Calculated properties

amorphous SiO2 with 4.1 OH per nm², reaction O-H* + RuO4 → O-RuO3(OH)* at a full inhibitor layer of 2,2,6,6-tetramethyl-3,5-heptanedione (enol) (bound by Hthd + OH* → C11H19O2* + H2O; 1.4 per nm²), less one molecule per cell,, 1.45 nm² cell
functional: HSE06-D3(BJ)//r2SCAN+rVV10
remark: not checked against measurements; its electronic state is in doubt; one patch of a glass that a learned potential made; the slab has a lower form
apparent activation energy relative to the separated reactants: 0.88 eV
ETS − EIS, with the adsorbed state as initial state (IS): 1.48 eV
ΔETS, inhibited minus uninhibited surface, each at its best site: 0.08 eV
reaction energy before product desorption, relative to the separated reactants: 0.70 eV

amorphous Ta2O5 with 4.7 OH per 100 Å² of surface, reaction [C4H9O3P]H* + MoCl5 → [C4H9O3P]MoCl4* + HCl at a full inhibitor layer of butylphosphonic acid (bound by BuPO3H2 + OH* → PC4H10O3* + H2O; 4.7 per nm²), less one molecule per cell,, 1.27 nm² cell
functional: HSE06-D3(BJ)//r2SCAN+rVV10
remark: not checked against measurements; from a constrained structure, not a true saddle; one patch of a glass that a learned potential made; the products lie above the transition state; the reference layer relaxed to a lower form; the slab has a lower form
apparent activation energy relative to the separated reactants: -0.77 eV

a-Si3N4 slab terminated by NH2 (4.3 nm⁻²) and NH (4.3 nm⁻²), reaction N-H* + TiCl4 → N-TiCl3* + HCl at a full inhibitor layer of acetic acid (bound by AcOH + NH2* → C2H3O2* + NH3; 4.3 per nm²), less one molecule per cell,, 1.16 nm² cell
functional: ωB97M-V//r2SCAN+rVV10
remark: not checked against measurements; its edge-sharing tetrahedra may be unusually reactive; one patch of a glass that a learned potential made; the slab has a lower form
apparent activation energy relative to the separated reactants: -0.12 eV
ETS − EIS, with the adsorbed state as initial state (IS): 1.40 eV
reaction energy before product desorption, relative to the separated reactants: -0.53 eV
energy of the separated products relative to the separated reactants: -0.50 eV

amorphous Al2O3 with 7.2 OH per 100 Å² of surface, reaction MoCl5 → MoCl4* + Cl* at a full inhibitor layer of benzotriazole (bound by benzotriazole + OH* → C6H4N3* + H2O; 3.6 per nm²), less one molecule per cell,, 1.11 nm² cell
functional: optB88-vdW//r2SCAN+rVV10
remark: not checked against measurements; an unconfirmed saddle; one patch of a glass that a learned potential made; the slab has a lower form
apparent activation energy relative to the separated reactants: -0.65 eV
ETS − EIS, with the adsorbed state as initial state (IS): 0.99 eV
ΔETS, inhibited minus uninhibited surface, each at its best site: 0.93 eV

amorphous SiO_x network with stoichiometry x = 1.5 (represented by Si44O66), reaction Si-O + HF → Si-F + H-O of one molecule with one Si-O bond, at one 1.66 Å bond picked for a low transition state, with the attacked Si bonded to 3 O and 1 Si, and the leaving O to 2 Si at an angle of 121° to the bond
functional: r2SCAN on r2SCAN+rVV10 geometries
remark: barely checked against measurements; the glass is a bond-switching model; probably about 0.2 eV too low, to judge by coupled cluster on molecules; the highest of 2 saddles
energy of the transition state with respect to the separated reactants (free molecule and glass): 0.35 eV
energy barrier relative to the most stable pre-reaction complex at the bond: 0.75 eV

bare Ru(0001), reaction Hf(NEtMe)4 → Hf(NEtMe)3* + NEtMe* (Hf(NEtMe)4 = tetrakis(ethylmethylamido)hafnium) at a full inhibitor layer of acetic acid (bound by AcOH → C2H3O2* + ½ H2; 7.6 per nm²), 1.57 nm² cell
functional: r2SCAN+rVV10
remark: not checked against measurements; a surface atom is drawn up, over an unknown barrier; from a constrained structure, not a true saddle; its electronic state is in doubt
apparent activation energy relative to the separated reactants: 5.63 eV
ETS − EIS, with the adsorbed state as initial state (IS): 6.35 eV
ΔETS, inhibited minus uninhibited surface, each at its best site: 8.72 eV

Si27C18O45H54 supercell representing low-k OSG (SiCOH) with 2 terminal methyls per 3 Si, reaction Si-O + H2 → Si-H + H-O of one molecule with one Si-O bond, lowest found in a search over such bonds
functional: r2SCAN+rVV10
remark: barely checked against measurements; the glass is a bond-switching model; probably about 0.2 eV too low, to judge by coupled cluster on molecules
energy of the transition state with respect to the separated reactants (free molecule and glass): 2.42 eV

clean W(110), reaction [CH3S]* + MoCl5 → Cl* + [CH3S]MoCl4* at a full inhibitor layer of methanethiol (bound by MeSH → CH3S* + ½ H2; 8.1 per nm²), 1.48 nm² cell
functional: optB88-vdW//r2SCAN+rVV10
remark: not checked against measurements; a lower path may exist; from a constrained structure, not a true saddle
apparent activation energy relative to the separated reactants: 0.95 eV

bare TiN(100), reaction [C5H4N]* + Ru(chd)(CO)3 → [C5H4N]Ru(chd)(CO)2* + CO (Ru(chd)(CO)3 = tricarbonyl(1,3-cyclohexadiene)ruthenium) at a full inhibitor layer of pyridine (bound by pyridine → C5H4N* + ½ H2; 4.5 per nm²), less one molecule per cell,, 1.78 nm² cell
functional: optB88-vdW//r2SCAN+rVV10
remark: not checked against measurements; a spectator ligand has slipped on or left its metal; from a constrained structure, not a true saddle; other bonds change too
apparent activation energy relative to the separated reactants: 1.91 eV
ETS − EIS, with the adsorbed state as initial state (IS): 2.58 eV

bare Cu(111), reaction [C2H3O2]* + HfCp(NMe2)3 → NMe2* + [C2H3O2]Hf(C5H5)(NMe2)2* (HfCp(NMe2)3 = (cyclopentadienyl)tris(dimethylamido)hafnium) at a full inhibitor layer of acetic acid (bound by AcOH → C2H3O2* + ½ H2; 6.7 per nm²), less one molecule per cell,, 1.48 nm² cell
functional: r2SCAN+rVV10
remark: not checked against measurements; an unconfirmed saddle
apparent activation energy relative to the separated reactants: 1.07 eV
ETS − EIS, with the adsorbed state as initial state (IS): 1.83 eV

clean Pt(111), reaction Mo(cht)(CO)3 → C10H7MoO3* + H* (by C-H scission; Mo(cht)(CO)3 = tricarbonyl(cycloheptatriene)molybdenum), 1.07 nm² cell
functional: r2SCAN+rVV10
remark: this method missed its lab check on barriers; crowded by its periodic images; its electronic state is in doubt
apparent activation energy relative to the separated reactants: -3.23 eV

bare C54-TiSi2(001), reaction HfCl4 → HfCl3* + Cl* at a full inhibitor layer of pyridine (bound by pyridine → C5H4N* + H*; 3.8 per nm²), less one molecule per cell,, 1.57 nm² cell
functional: r2SCAN+rVV10
remark: not checked against measurements; a higher saddle may lie on the way; the slab has a lower form
apparent activation energy relative to the separated reactants: -0.41 eV
ETS − EIS, with the adsorbed state as initial state (IS): 0.66 eV
ΔETS, inhibited minus uninhibited surface, each at its best site: 2.99 eV

amorphous SiO_x network with stoichiometry x = 1.75 (represented by Si40O70), reaction Si-O + H2O → Si-OH + H-O of one molecule with one Si-O bond, at one 1.63 Å bond picked for a low transition state, with the attacked Si bonded to 4 O, and the leaving O to 2 Si at an angle of 137° to the bond
functional: rev-vdW-DF2 on r2SCAN+rVV10 geometries
remark: barely checked against measurements; the glass is a bond-switching model; probably about 0.2 eV too low, to judge by coupled cluster on molecules
energy of the transition state with respect to the separated reactants (free molecule and glass): 0.34 eV
energy barrier relative to the most stable pre-reaction complex at the bond: 0.79 eV

amorphous HfO2 with 6.7 OH per 100 Å² of surface, reaction [I]* + Hf(NMe2)4 → NMe2* + [I]Hf(NMe2)3 (Hf(NMe2)4 = tetrakis(dimethylamido)hafnium) at a full inhibitor layer of iodoethane (bound by EtI → C2H5* + I*; 1.7 per nm²), 1.19 nm² cell
functional: HSE06-D3(BJ)//r2SCAN+rVV10
remark: not checked against measurements; from a constrained structure, not a true saddle; one patch of a glass that a learned potential made; the constraint may raise the top
apparent activation energy relative to the separated reactants: -0.52 eV

native oxide of Co metal (wurtzite CoO(0001) model, 5.7 bridging OH groups per nm²), reaction O-H* + HfCp(OMe)3 → O-Hf(C5H5)(OMe)2* + MeOH (HfCp(OMe)3 = (cyclopentadienyl)trimethoxohafnium), 1.40 nm² cell
functional: HSE06-D3(BJ)//r2SCAN+rVV10
remark: r2SCAN+rVV10 missed its lab check on barriers
apparent activation energy relative to the separated reactants: -1.69 eV

hydroxylated monoclinic ZrO2(-111), with 4.5 bridging OH per nm², reaction Ru(tmm)(CO)3 → Ru(tmm)(CO)2* + CO (Ru(tmm)(CO)3 = tricarbonyl(trimethylenemethane)ruthenium) at a full inhibitor layer of butanethiol (bound by BuSH + OH* → C4H9S* + H2O; 3.0 per nm²), 1.33 nm² cell
functional: ωB97M-V//r2SCAN+rVV10
remark: not checked against measurements; an unconfirmed saddle
apparent activation energy relative to the separated reactants: 0.97 eV
ETS − EIS, with the adsorbed state as initial state (IS): 1.98 eV
ΔETS, inhibited minus uninhibited surface, each at its best site: 0.28 eV

amorphous TiO2 with 4.1 OH per 100 Å² of surface, reaction MoCl5 → MoCl4* + Cl* at a full inhibitor layer of trimethoxy(propyl)silane (bound by Si(nPr)(OMe)3 + H* → SiC5H13O2* + CH4O; 2.0 per nm²), 1.46 nm² cell
functional: r2SCAN+rVV10
remark: not checked against measurements; from a constrained structure, not a true saddle; one patch of a glass that a learned potential made; the true top may be higher
apparent activation energy relative to the separated reactants: -0.92 eV
ΔETS, inhibited minus uninhibited surface, each at its best site: 0.49 eV

non-crystalline Si2N2O, reaction Si-N + H2O → Si-OH + H-N of one molecule with one Si-N bond, lowest found in a search over such bonds
functional: rev-vdW-DF2 on r2SCAN+rVV10 geometries
remark: barely checked against measurements; a learned potential made the glass; probably about 0.2 eV too low, to judge by coupled cluster on molecules
energy of the transition state with respect to the separated reactants (free molecule and glass): 0.13 eV

amorphous SiCN:H with a hydrogen content of 21 at.% (simulation cell Si46N32C26H28), reaction Si-H + H2O → Si-OH + H2 of one molecule with one Si-H bond, mean over 3 typical bonds
functional: PBE0-D3(BJ) on r2SCAN+rVV10 geometries
remark: barely checked against measurements; the glass is a bond-switching model; this glass's gap and easiest reactions may be those of defects; probably about 0.2 eV too low, to judge by coupled cluster on molecules; many such bonds gave no path
energy of the transition state with respect to the separated reactants (free molecule and glass): 1.52 eV
energy barrier relative to the most stable pre-reaction complex at the bond: 1.94 eV

clean Mo(110), reaction Ru(EtCp)2 → Ru(EtCp)* + EtCp* (Ru(EtCp)2 = bis(ethylcyclopentadienyl)ruthenium) at a full inhibitor layer of butylphosphonic acid (bound by BuPO3H2 → PC4H10O3* + ½ H2; 5.9 per nm²), less one molecule per cell,, 1.54 nm² cell
functional: rev-vdW-DF2//r2SCAN+rVV10
remark: not checked against measurements; a surface atom is drawn up, over an unknown barrier; from a constrained structure, not a true saddle; its electronic state is in doubt; the reference layer relaxed to a lower form
apparent activation energy relative to the separated reactants: 8.53 eV
ETS − EIS, with the adsorbed state as initial state (IS): 9.09 eV
ΔETS, inhibited minus uninhibited surface, each at its best site: 10.69 eV